Computed values

At the LDA on r2SCAN+rVV10 geometries level, a free-standing (100) film of 8 cation layers cut from tetragonal (P42/nmc) ZrO2 (indexed on a 3.6 × 3.6 × 5.2 Å cell, with 1 × (O added as a peroxide) on each face per 37 Å² cell) (remark: not checked against measurements; it may have no barrier to the lower form; rough, as the bare film leaves this phase; only metastable) shows an energy change from the bare film (per O added as a peroxide, taking up O2, negative if favorable) of 0.217 eV.
According to PBEsol on r2SCAN+rVV10 geometries, a free-standing (011)-oriented film of polar orthorhombic HfO2 (Pmn21, 5 cation layers thick) (indexed on a 3.4 × 5.1 × 3.8 Å cell, with 1 × (F⁻ added on the positive face and O replaced by F on the negative face) per 43 Å² cell) (remark: not checked against measurements; includes the effect of the field from its faces' net charge; it may have no barrier to the lower form; rough, as the bare film leaves this phase; only metastable) has an energy change from the bare film (per pair of charges put on the faces, taking up HF and giving off H2O, negative if favorable) of -0.417 eV.
According to LDA on r2SCAN+rVV10 geometries, a free-standing (0001) film of 4 cation layers cut from hexagonal (P-3m1) La2O3 (indexed on a 3.9 × 3.9 × 6.1 Å cell, 2×2 cell, with 5 H2O taken up on each face per 53 Å² cell) (remark: the same calculation in r2SCAN+rVV10 missed its lab check; the film left that phase as it relaxed, and what it became depends on the search; the phase may yet survive in DFT) has an energy change from the bare film (per H2O taken up, negative if favorable) of -1.580 eV.
At the PBEsol on r2SCAN+rVV10 geometries level, a free-standing (001) film of 6 cation layers cut from polar orthorhombic (Pca21) Hf0.5Zr0.5O2 (polar axis c, Hf and Zr in alternate planes, with 1 NH3 taken up on each face per 26 Å² cell, faces named by its polarization as cut) (remark: not checked against measurements; the film left that phase as it relaxed, and what it became depends on the search; rough, as the bare film leaves this phase) shows an energy change from the bare film (per NH3 taken up, negative if favorable) of -1.322 eV.